Calculated properties

At the r2SCAN on r2SCAN+rVV10 geometries level, a C atom (in a molecule with no bond to the surface; bonded to 3 H and C) of intact adsorbed EtCOOH on β-Si3N4(0001) with 6.0 NH2 and 6.0 NH per nm² (coverage 0.67 per nm²) shows a Q_Bader of C (ground state) of 0.03 e, a net Bader charge of the core-ionized carbon atom, core-hole charge included of -1.10 e and a gain in QTAIM electron population of the adsorbate due to the core hole (exaggerates the charge transfer) of 0.07.

At the r2SCAN+rVV10 level, the reaction GeH3SiH3(g) + H* → SiH3* + GeH4(g) (exchange with a surface group; the two bonds swap partners) at a surface Ge atom on (111) face of germanium capped with hydrogen atoms (periodic surface cell, 1.25 nm²) (remark: not checked against measurements) shows a precursor-state adsorption energy before reaction (negative = bound) of -0.20 eV, an E(separated products) − E(separated reactants) of -0.26 eV, a product-complex energy relative to the separated reactants (products adsorbed, not yet desorbed) of -0.41 eV and a desorption energy E_des (gaseous product) of 0.15 eV.

According to DD-PBE0 on HSE06 geometries, a defect pair of Ga incorporated on the Al sublattice and C incorporated on the Al sublattice in alpha-aluminium oxide [R-3c, no. 167] (charge +2, spin 1/2, about C1 symmetry, nucleus: Al with 6 O at 1.83 to 1.97 Å, 1.86 Å from the atom with the most spin) (remark: the isotropic part lacks core polarization) has a ²⁷Al isotropic hyperfine coupling constant of -27.4 MHz and a ²⁷Al dipolar hyperfine coupling b (A∥ = a_iso + 2b) of 1.27 MHz.

According to rev-vdW-DF2, Co substituting for Hf in free-standing monolayer 1T-HfSe2 has a lowest-energy charge state for a mid-gap Fermi level of -1 e.

According to harmonic transition-state theory on rev-vdW-DF2, the reaction Ir(EtCp)(cod)* → Ir(cod)* + (EtCp)* on Ir(211) precovered with 1.1 (EtCp) per nm² (1.82 nm² cell, cod: 1,5-cyclooctadiene) (remark: this method missed its lab check on clean surfaces' barriers; the layer rearranges into a higher form than its reference, and a lower one may exist; an adsorbate's ring lies on the surface, and has nearly left its metal; the barrier may be far too high, as the path may not begin at the reactant's lowest pose; the search may have missed a lower arrangement of the layer; the path may rise further; only an estimate, as no saddle converged; may be too fast, as any rise to the separated fragments isn't counted) has a log10 kf(200 °C) in s⁻¹ of -19.2, a log10 kf(300 °C) in s⁻¹ of -13.1 and a log10 kf(400 °C) in s⁻¹ of -8.9.

At the r2SCAN ΔSCF level, a Zn atom (with a share of the trapped electrons; neighbours O at 1.98, 2.00 and 2.18 Å; nearest metal Zn at 2.46 Å; 1.67 Å from the defect) at an O vacancy (charge 0; the missing O was bonded to 4 Zn; nearest metals Zn at 1.7 Å, Zn at 1.7 Å, Zn at 1.8 Å, Zn at 2.4 Å and Zn at 3.2 Å) in amorphous oxide of In and Zn in the atomic ratio 1:5 (remark: not checked against measurements; a learned potential made the glass) shows a Zn 2p chemical shift in binding energy, referenced to the average of all Zn sites in the defect-free film of 0.29 eV.

According to LC-ωPBE-D3(BJ)/SMD//B3LYP-D4, the aqueous cleavage of the Si-O bond of Si(OH)-O at a corner of the cube Si8O12, whose other corners bear H (a cluster model of SiO2) by HF with H3O⁺ (3 additional explicit water molecules, 1 M preassociated etchant, alternative associative pathway, not the lowest path found) (remark: this method missed its lab check) has an activation free energy at 25 °C (largest rise from the reactants or any earlier minimum) of 76.2 kJ mol⁻¹.

At the r2SCAN level, a Zn atom (neighbours O at 1.99, 2.00 and 2.01 Å; H at 1.60 Å; nearest metal Zn at 2.66 Å; 1.6 Å from the defect) at interstitial H (charge -1; as H on metal; nearest metals Zn at 1.6 Å, Zn at 1.9 Å, Ga at 2.5 Å, Zn at 2.6 Å and Ga at 3.0 Å) in amorphous phase of In-Ga-Zn-O with 1:1:2 cation stoichiometry (remark: such values missed their lab check; a learned potential made the glass; usually not the lowest form at this charge) shows a nuclear quadrupole coupling constant C_Q of ⁶⁷Zn of -16.0 MHz and a quadrupolar asymmetry of 0.71.

At the r2SCAN+rVV10 level, substoichiometric polar Pca2_1 ZrO2 with uncompensated oxygen vacancies occupying 3.12% of the O sublattice ((111) orientation, 0% equibiaxial strain, Zr32O62 simulation cell, homogeneous switching through the tetragonal (T) phase) shows a mean anion displacement relative to the cations of 0.614 angstrom and a path-averaged effective charge of an anion of -1.98 e.

According to G0W0@ωB97X-D3(BJ)//ωB97X-D3(BJ), gaseous IrFCl3 (name: trichlorofluoroiridium) (remark: not checked against measurements) has an electron binding energy of occupied level 25, numbered downward from the highest with degenerate levels taken together of 17.0 eV, an electron binding energy of occupied level 26, numbered downward from the highest with degenerate levels taken together of 17.5 eV, an electron binding energy of occupied level 27, numbered downward from the highest with degenerate levels taken together of 25.4 eV, an electron binding energy of occupied level 28, numbered downward from the highest with degenerate levels taken together of 26.1 eV and an electron binding energy of occupied level 29, numbered downward from the highest with degenerate levels taken together of 35.9 eV.

At the HSE06 level, Fe on Si's site in 3C-SiC [F-43m] (3C polytype, charge 0, spin 2, about C3v symmetry, nucleus: Si with 4 C at 1.86 to 1.89 Å, 3.09 Å from the atom with the most spin, mean of 6 alike) (remark: may be spin-contaminated; the isotropic part lacks core polarization) shows an isotropic ²⁹Si hyperfine parameter A_iso of -5.47 MHz and an anisotropic part b of the silicon-29 hyperfine interaction (where A∥ = a + 2b) of -0.78 MHz.

According to LAK on r2SCAN geometries, a Ga atom (bonded to 4 O; 3.70 Å from the defect) at an O vacancy holding one H (charge -1; as H on metal; the missing O was bonded to 3 Ga; nearest metals Ga at 1.5 Å, Ga at 1.7 Å, Ga at 2.1 Å, Zn at 3.6 Å and Ga at 3.6 Å) in amorphous Ga-Zn oxide (Ga:Zn = 2:1) (remark: such values missed their lab check; a learned potential made the glass; metals trap two of the electrons) has a C_Q (e²qQ/h) of ⁷¹Ga of -22.5 MHz.

According to r2SCAN+rVV10, the surface formed by adsorbing 8.7 HCl per nm² on hydroxylated MgO(111) with 13.1 bridging OH groups per nm² (0.92 nm^2 surface supercell) (remark: a rebuilt layer, which a real surface needn't reach; from a provisional projection) has an average O-Mg back-bond ICOHP before surface modification (bonds that stay intact, surface O that receives 1 added H) of -1.43 eV and a bond-averaged ICOHP for intact back bonds from surface O with 1 added H to neighboring Mg, after modification of -1.05 eV.

According to G0W0@ωB97X-D3(BJ)//ωB97X-D3(BJ), gaseous Ta(OMe)5 (name: pentamethoxotantalum) (remark: not checked against measurements) has an electron binding energy of occupied level 7, numbered downward from the highest with degenerate levels taken together of 14.3 eV, an electron binding energy of occupied level 8, numbered downward from the highest with degenerate levels taken together of 14.6 eV, an electron binding energy of occupied level 9, numbered downward from the highest with degenerate levels taken together of 14.9 eV, an electron binding energy of occupied level 10, numbered downward from the highest with degenerate levels taken together of 15.2 eV, an electron binding energy of occupied level 11, numbered downward from the highest with degenerate levels taken together of 15.3 eV and an electron binding energy of occupied level 12, numbered downward from the highest with degenerate levels taken together of 15.6 eV.

According to r2SCAN, N incorporated on the O sublattice in cassiterite (stannic oxide) (charge -1, C2v symmetry, atom: the defect's N, with 3 Sn as neighbours) has a largest principal self-force constant with all other atoms frozen of 36.6 eV/Å², an on-site IFC (intermediate axis, other atoms fixed) of 24.5 eV/Å² and a self-force constant along the softest principal axis with the rest of the lattice frozen of 3.57 eV/Å².

At the rev-vdW-DF2 level, SiH3SiH2* on Si-terminated IrSi(011) (b < a < c) at a preadsorbed Cl coverage of 8.9 nm⁻² (cell cross-section 1.57 nm^2) (remark: this method missed its lab check on clean surfaces; an adsorbate has partly split) shows a change in adsorption energy relative to the clean surface (positive = weaker binding) of 0.81 eV.

According to RPBE, a 3-atom In cluster on TiN(111) terminated by a complete NH layer at the positions of the next N layer (lowest-energy structure found, unreacted with the surface) (remark: the same calculation in r2SCAN+rVV10 missed its lab check; an idealized termination) has an energy gain per atom on clustering of isolated adatoms (positive if clustering is favourable) of -0.17 eV, an adatom detachment energy (one atom, final state an isolated adatom) of -0.26 eV and a per-atom atomisation energy of the adsorbed cluster into gas-phase atoms, leaving the clean slab of 1.00 eV.

According to r2SCAN-D4//ωB97X-D3(BJ), the gas-phase dissociative ionization e⁻ + Ni(OH)(hfac) → Ni(hfac) + OH⁺ + 2 e⁻ (hfac: hexafluoroacetylacetonato) (remark: not checked against measurements) has a thermochemical threshold at 0 K of 16.53 eV.

According to LC-ωPBE-D3(BJ)/SMD//B3LYP-D4, Sc–N bond cleavage in Sc(OH)F(H2O)-NHSc(OH)2(H2O) (a cluster model of ScN) by HF2⁻ in aqueous solution (3 added explicit waters, c(etchant) = 1 mol/L, via initial addition of the new group to the metal) (remark: this method missed its lab check; includes the metal's uptake of water; the metal may hold too few waters; forms with a further bridge, which can be much lower, were left out) has a free energy of the product complex with respect to the isolated reactants at 25 °C of -200.3 kJ mol⁻¹.

At the HSE06 on r2SCAN geometries level, an O atom (bonded to 3 In and 1 Ga; 2.76 Å from the defect) at an O vacancy holding one H (charge -1; as H on metal; the missing O was bonded to 3 In and 1 Ga; nearest metals Ga at 1.7 Å, In at 2.0 Å, In at 2.4 Å, In at 2.7 Å and In at 2.9 Å) in amorphous oxide of In and Ga in the atomic ratio 1:1 (remark: such values missed their lab check; a learned potential made the glass; the structure isn't a minimum in HSE06; it may ionize in a larger cell; metals trap two of the electrons, and in HSE06 such forms are almost never as stable as charge +1) shows an electric quadrupole coupling constant C_Q of the O-17 nucleus of 3.13 MHz.

According to r2SCAN ΔSCF on r2SCAN+rVV10 geometries, a surface Hf atom (bonded to 4 O and 2 F, and to F of the adsorbate; 1.0 Å below the adsorbate-free surface's top heavy atom) beside reacted ClF3 (split into ClF2 (on O) and F (on Hf)) on monoclinic HfO2(001) after fluorination, with 7.6 F atoms/nm² in bridge sites (at a coverage of 0.95/nm²) (remark: its lab check passed, but had no case like this; one of several forms of this termination; the surface is metastable, as it has a lower form; other products may be lower; less sure for a transition metal in a compound) has a Hf 4f7/2 core-level shift with respect to the substrate line of 0.39 eV, a ΔBE_initial(Hf 4f7/2) vs. substrate peak of 0.04 eV and a relaxation contribution to the Hf 4f7/2 chemical shift with respect to the substrate peak of 0.35 eV.

According to PBEsol on rescaled r2SCAN geometries, a free-standing 1.21 nm thick (110) film of Rh [Fm-3m] (9 atomic layers, with 9.8 H atoms/nm² adsorbed in an ordered layer on the top face, 300 K, current along [001]) (remark: not checked against measurements; functionals differ widely on its moments) has a G_ball/W (ΔEF = -0.2 eV) of 18.3 G₀/nm, a G_ball/W (ΔEF = -0.1 eV) of 19.0 G₀/nm, a G_ball/W (ΔEF = +0.1 eV) of 20.4 G₀/nm and a G_ball/W (ΔEF = +0.2 eV) of 23.6 G₀/nm.

At the r2SCAN+rVV10//rev-vdW-DF2 level, the reaction of adsorbed TiBr4 with adsorbed SiI3 to adsorbed TiBr3 and adsorbed SiBrI3 on Si-terminated TiSi(210) (axes b < c < a) (remark: the same calculation in rev-vdW-DF2 missed its lab check; an adsorbate has partly split; close to its periodic image, so may depend on the cell's size) shows an Ea relative to separately adsorbed reactants of 1.00 eV.

According to PBEsol, an A-step kink (close-packed edge, square microfacet) on (111) terraces of platinum (Pt) [Fm-3m, no. 225] (averaged over platinum atoms having 7 neighbors within a 3.32 Å radius, from high-index (659) without reconstruction, 9.7 Å between kinks, terraces of width 9.1 Å) has a z − z_bulk (z along the outward normal of the vicinal surface) of -0.20 angstrom, a mean bond strain with respect to the bulk crystal of -2.6 % and a mean energy of the filled d states (EF set to zero) of -2.65 eV.

At the r2SCAN level, a defect pair of a missing N atom and S incorporated on the N sublattice in WC-type tantalum mononitride (in the energetically most favorable arrangement on its migration route) (remark: a rival form or path lies close; not checked against measurements) shows a lowest eigenvalue of the elastic dipole tensor (positive for lattice expansion) of 19.4 eV, an intermediate eigenvalue of the elastic dipole tensor (positive for lattice expansion) of 21.4 eV and a maximum eigenvalue of the elastic dipole tensor Pij (positive = expansive) of 21.4 eV.

At the r2SCAN level, ruthenium metal (Ru) [Fm-3m, no. 225] (under uniaxial tension along [211], all other stress components relaxed) shows a lateral strain normal to both the tensile axis and [01-1] at 1% elongation of -0.2 %, a lateral strain normal to both the tensile axis and [01-1] at 2.5% elongation of -0.4 % and a lateral strain normal to both the tensile axis and [01-1] at 5% elongation of -0.8 %.

According to r2SCAN, scandium trialuminide (Al3Sc) [Pm-3m, no. 221] (L1_2 structure, equibiaxial tension in the (110) plane with equal in-plane strains, free along the normal) has a smallest elastic wave modulus when biaxially strained by 8% of 37.3 GPa and a smallest elastic wave modulus when biaxially strained by 12% of 15.9 GPa.

At the r2SCAN+rVV10 level, an interfacial Ge dangling bond (Si₂Ge back-bonds) at SiO2 on unstrained Si0.5Ge0.5(001) (0.5 Å into the Si0.5Ge0.5 from interface 2, total charge 0, reaction: Ge-H + H2O → Ge-OH + H2) (remark: one path at one site in one model; the products have a lower arrangement; not checked against measurements) shows a reverse barrier of 1.06 eV and a ΔE_rxn of 1.12 eV.

According to HSE06 on r2SCAN+rVV10 geometries, the nonpolar orthorhombic Pbcn polymorph of Hf0.5Zr0.5O2 in which La occupies 6.25% of the metal positions and H occupies 3.12% of the anion positions (no applied stress, one SQS realization with cell contents Hf15Zr15La2O62H2) (remark: not checked against measurements) has an energy referenced to the polar Pca21 structure of 32.4 meV per formula unit.

At the rev-vdW-DF2//r2SCAN+rVV10 level, the reaction Al* + 3 F* + 2 CF3COOH(g) → AlF(CF3COO)2(g) + 2 HF(g) at the added Al atom (originally bonded to 5 F) on α-AlF3(01-12) with one extra AlF3 formula unit (1.92 nm^2 surface supercell) (remark: r2SCAN+rVV10 missed its lab check on which materials etch) shows an overall reaction energy per atom removed of 2.90 eV.

According to HSE06 ΔSCF, an O atom (bonded to 1 H at 0.97 Å, 1 Si at 1.70 Å and 1 Hf at 2.21 Å; bonded to the added H; 0.9 Å into the amorphous SiO2 from the interface) at interstitial H (charge +1; 1.7 Å into the amorphous SiO2 from the interface) in a stack of amorphous Hf0.5Zr0.5O2 film on amorphous SiO2 (remark: atoms' shifts narrowly missed their lab check; one small model of the interface; includes this model's interface dipole) has an O 1s core-electron binding energy shift (ΔCEBE), zeroed at the interior average of the amorphous Hf0.5Zr0.5O2 film without the defect of 3.63 eV.

According to r2SCAN, an O atom (bonded to 2 Ga and 2 Zn; 2.80 Å from the defect) at interstitial H (charge -1; as H on metal; nearest metals Ga at 1.6 Å, Zn at 2.2 Å, Zn at 2.8 Å, Ga at 2.9 Å and Ga at 3.0 Å) in amorphous Ga-Zn oxide (Ga:Zn = 5:1) (remark: such values missed their lab check; a learned potential made the glass; usually not the lowest form at this charge; the sign means little, as η is near 1) has an electric quadrupole coupling constant C_Q of the O-17 nucleus of 3.11 MHz and a quadrupolar asymmetry of 0.96.